DFT results

Task: estimate the r2SCAN on r2SCAN+rVV10 geometries result for an O atom (bonded to C, and to Ru of the surface) of intact adsorbed acetic acid on bare Ru(0001) slab (adsorbed at a surface density of 0.99 × 10¹⁴ per cm²).
Answer: Bader charge of O (ground state) -1.20 e, Bader charge of O (with the core hole, counting its charge) -0.74 e and adsorbate's gain of Bader electrons with the core hole (which overstates the charge transfer) 0.57

Q: What does r²SCAN give for Ge on Si's site next to P on Si's site in alpha-quartz SiO2 in P3221 (charge +1)?
A: The Bader charge of O (one atom 0.6 Å from the defect's centre) is -1.46 e, the Bader charge of O (one atom 2.2 Å from the defect's centre) is -1.59 e, the Bader charge of O (one atom 2.3 Å from the defect's centre) is -1.44 e, the Bader charge of O (one atom 2.6 Å from the defect's centre) is -1.59 e, the Bader charge of O (one atom 2.7 Å from the defect's centre, the lower in value of 2 sorts there) is -1.59 e and the Bader charge of O (one atom 2.7 Å from the defect's centre, the higher in value of 2 sorts there) is -1.44 e.